Computed values

When Mg replacing Ca (6-fold site) in IrCa4O6 (R-3c, no. 167) (1 in 16) is calculated with r²SCAN, the lattice constant a is 9.321 Å, the lattice constant c is 11.11 Å, the mean distance from the doped site to its 6 nearest neighbours is 2.168 Å and the change in volume per atom is -1.258 %.